Simulation summary

Al1 Ga1 S2 Sr1 Te2 (Pnc2, orthorhombic) was studied in HSE06 (remark: doubtful: it includes the strain energy of another functional's geometry), where its energy of mixing from SrGaAlTe4 and SrGaAlS4 in the P4/nbm structure equals 47.72 meV/atom.